DFT results

orthorhombic Mg2Pt5Sb (space group Pbam), neutral Pt vacancy defect (Vac_Pt) (site 2 of 3), 32-atom cell by r2SCAN → electronic density of states near the Fermi level (within about 0.4 eV) 0.342 states/eV per atom
trigonal Ta2CSeTe (space group P3m1) by LDA → theoretical Eg 0.0 eV
tetragonal Ga7FeN (space group I4mm) by PBEsol → magnetic moment per atom 0.3 μB/atom
Ti3Al (space group P63/mmc), Au substituting for Ti, 1 in 18 by HSE06 → theoretical E_gap (HOMO-LUMO) 0.000 eV
M'-type LuTaO4, Te replacing Lu (Te_Lu), 1 in 4 by r2SCAN → lattice parameter a 5.109 Å, cell length b 5.472 Å, c lattice constant 5.265 Å, average bond length at the dopant site (8 nearest neighbors) 2.407 Å, lattice volume change on a per-atom basis 1.760 %
orthorhombic Rb2TeSe2 (space group Cmc21) by r2SCAN → lattice parameter a 8.009 Å, cell length b 11.09 Å, c lattice constant 8.090 Å, density ρ 4.221 g/cm3, mean NN distance 2.958 Å, average nearest-neighbor distance around Te (CN = 2) 2.579 Å
Hf5C4N (space group Immm), (010) surface, 9.2 Å film by optB88-vdW → electronic density of states near the Fermi level (within about 0.2 eV) 0.202 states/eV per atom
tetragonal YZn6Ga2 (space group P4/mmm), La replacing Y (La_Y), 1 in 4 by LDA → electronic density of states near the Fermi level (within about 0.4 eV) 0.244 states/eV per atom
monoclinic Ca3Ag2Zn (space group C2/m) by PBEsol → lattice parameter a 5.115 Å, cell length b 15.39 Å, c lattice constant 3.643 Å
wolframite-type ScTaO4 (space group P2/c) by MACE-MPA-0+D3(BJ) (machine-learned potential) → polycrystalline shear modulus in the Voigt-Reuss-Hill approximation 71.19 GPa, isotropic Young's modulus in the Voigt–Reuss–Hill (VRH) scheme 187.6 GPa, isotropic Poisson ratio (VRH) 0.318, aggregate compressional wave velocity VP 6.248 km s⁻¹, S-wave velocity of the polycrystalline material 3.230 km s⁻¹, elastic-constant Debye temperature TD 473.4 K
tetragonal TiMo8 (space group I4/mmm), (110)-oriented surface, 13.3 Å film by r²SCAN+SOC → theoretical Eg 0.0 eV
hexagonal YRh2Sn (space group P63/mmc), neutral Sn vacancy defect (Vac_Sn), 32-atom cell by HSE06 → electronic density of states near the Fermi level (within about 0.4 eV) 0.502 states/eV per atom
trigonal ScAgTe2 (space group P-3m1), (10-10)-oriented surface, 10.8 Å film by PBEsol → ionization energy 4.9 eV
trigonal Zn2SiO4 (space group P-3m1), N replacing O (N_O) (4-fold site), 12.5% N by LDA → total magnetization of the cell 1 Bohr magnetons, maximum spin magnetic moment on a single atom 0.197 Bohr magnetons
trigonal Ta2Sn3SSe9 (space group P3m1), neutral Ta vacancy defect (Vac_Ta) (site 1 of 2), 45-atom cell by r²SCAN+D3(BJ) → electronic density of states near the Fermi level (within about 0.4 eV) 0.272 states/eV per atom
monoclinic Hf2Nb3C5 (space group C2/m), Zr replacing Nb (Zr_Nb) (site 2 of 2), 1 in 9 by r2SCAN → lattice parameter a 5.576 Å, cell length b 3.219 Å, c lattice constant 13.30 Å, average bond length at the dopant site (6 nearest neighbors) 2.296 Å, lattice volume change on a per-atom basis 0.951 %
tetragonal FeNi2S4 (space group I41/amd), Ge replacing Ni (Ge_Ni), 1 in 8 by PET-OMat-S (machine-learned potential) → ΔE_sub 0.5 eV
orthorhombic Ag2HgSnSe4 (space group Pmn21), In replacing Ag (In_Ag), 1 in 8 by LDA → theoretical E_gap (HOMO-LUMO) 0.069 eV
tetragonal AlN (space group P42/mnm), (110)-oriented surface, 16.8 Å film by LDA → conduction band minimum below the vacuum level 3.5 eV; vs observed: AlN (wurtzite, P63mc): electron affinity 1.9 eV (298 K)
orthorhombic CrCoP (space group Pnma), (010)-oriented surface, 5.2 Å film by r2SCAN (remark: doubtful) → vacuum work function 4.6 eV
tetragonal ZrTiSi2O8 (space group I-4) by LAK (remark: doubtful: it includes the strain energy of another functional's geometry) → ΔH_mix relative to ZrSiO4 (I41/a) and TiSiO4 (I41/a) 18.25 meV/atom
rhombohedral Ti2CSb (space group R-3m), (11-20)-oriented surface, 8.0 Å film by HISS → theoretical Eg 0.0 eV
monoclinic RhMnSe4 (space group P2/m), two-dimensional crystal, 1 layer by PBEsol+DMFT → largest screened d-shell local moment in the paramagnetic phase 3.097 Bohr magnetons, largest instantaneous d-electron local moment 3.341 Bohr magnetons
cubic Mg3Ga (space group Pm-3m), (111)-oriented surface, 12.5 Å film by r2SCAN → mean NN distance 3.011 Å, distance between the top and bottom atomic planes of the slab 10.11 Å, shortest interatomic distance 2.980 Å
trigonal Co3CuAl2 (space group P3m1), (11-20)-oriented surface, 5.2 Å film by EAM (force field) → specific surface energy 1.7 J/m2
monoclinic As2Se3 (space group C2/m), two-dimensional crystal, 2 layers by HSE06@PBE → ionization energy 5.4 eV
tetragonal RbK4CuO2Se (space group P4/mmm), Ba replacing Rb (Ba_Rb), 1 in 4 by r2SCAN → ΔE_sub -0.6 eV
tetragonal LaW2Si2C (space group P4/mmm), Bi replacing Si (Bi_Si), 1 in 8 by LDA → electronic density of states near the Fermi level (within about 0.4 eV) 0.487 states/eV per atom
orthorhombic Sr4SiGe3 (space group Pmm2), Al replacing Ge (Al_Ge) (site 1 of 3), 1 in 12 by HSE06 → ΔE_sub 0.6 eV
orthorhombic Cd2HgTe3 (space group Pmn21), (010)-oriented surface, 13.8 Å film by HSE06 → conduction band minimum below the vacuum level 3.9 eV
monoclinic Sr3Au2Sn2 (space group C2/m), (001)-oriented surface, 15.1 Å film by r²SCAN+D3(BJ)-ATM → electronic density of states near the Fermi level (within about 0.2 eV) 0.767 states/eV per atom
L12 PtNi3 (space group Pm-3m), Li substituting for Ni, 1 in 24 by r2SCAN → electronic density of states near the Fermi level (within about 0.4 eV) 1.077 states/eV per atom, spin polarization near the Fermi level -70.51 %, total magnetization of the cell 21.82 Bohr magnetons, maximum spin magnetic moment on a single atom 0.978 Bohr magnetons